First-principles data

compound, symmetry, method, result
fergusonite YNbO₄, -, "an optimally tuned hybrid (PBE-based, with a spin-orbit correction)", "calculated excess of the least direct gap over the band gap, by the optimally tuned hybrid 0.13 eV"
MgCN₂, "R3̄m, no. 166", an optimally tuned hybrid (PBE-based), "calculated excess of the least direct gap over the band gap, by the optimally tuned hybrid 0.74 eV; tuned share of exact exchange at short range 36.4 %; spread of the Wannier function that it's tuned on 3.23 Å²"
MgGeP₂, "I4̄2d, no. 122", "an optimally tuned hybrid (PBE-based, with a spin-orbit correction)", "calculated excess of the least direct gap over the band gap, by the optimally tuned hybrid 0.00 eV"